DFT results

[r2SCAN+SOC] orthorhombic tungsten zirconium silicide (WZrSi2) (Pmc2_1), (010) surface, 10.0 Å film: DOS within ~0.2 eV of EF = 0.627 states/eV per atom
[DFT (LDA)] rhombohedral InBP2 (R3m), neutral P self-interstitial, 28-atom cell: largest atomic shift in the host crystal = 1.768 Å
[DFT-PBEsol] VNbO4 (P21/c), (010) surface, 4.7 Å film: highest spin magnetic moment among all atomic sites = 1.282 Bohr magnetons
[DFT-PBEsol] trigonal Co-Ir compound CoIr2 (P-3m1), (0001) surface, 19.1 Å film: average nearest-neighbor distance = 2.546 Å, film thickness measured between the outermost atomic centers = 16.72 Å, shortest interatomic contact = 2.526 Å
[DFT-r2SCAN] tetragonal potassium lanthanum hafnium oxide (KLaHf2O6) (I-42m), (100) surface, 11.4 Å film: theoretical Eg = 4.3 eV
[PBEsol+U] cubic tungsten trioxide (Pm-3m), neutral H interstitial, 32-atom cell: total magnetization of the cell = 0.958 Bohr magnetons, highest spin magnetic moment among all atomic sites = 0.814 Bohr magnetons
[DFT-r2SCAN] monoclinic Sc4InAl2GaN8 (P2/m): formation energy per atom = -1.3 eV per atom
[MACE-MPA-0 (machine-learned potential)] orthorhombic aluminum gallium nitride (Al2GaN3) (Cmc2_1): mean atomic volume = 11 Å^3/atom
[WC] tetragonal barium platinum silicide (BaPtSi3) (I4mm), (100) surface, 8.8 Å film: electron work function = 3.4 eV
[MACE-MPA-0 (machine-learned potential)] orthorhombic palladium nickel silicide (PdNiSi2) (Pmn2_1), (100) surface, 10.1 Å film: surface energy σ = 1.5 J/m2
[DFT-HSE06] lead-tin yellow type I (Pb2SnO4) (P4_2/mbc): theoretical width of the largest electronic gap close to EF = 3.118 eV, theoretical E_LUMO − E_HOMO = 3.118 eV
[DFT-PBE] rhombohedral magnesium aluminum niobium oxide (Mg2AlNbO6) (R3), Fe replacing Mg (site 2 of 2), 1 in 8: total magnetization of the cell = 4 Bohr magnetons, highest spin magnetic moment among all atomic sites = 3.539 Bohr magnetons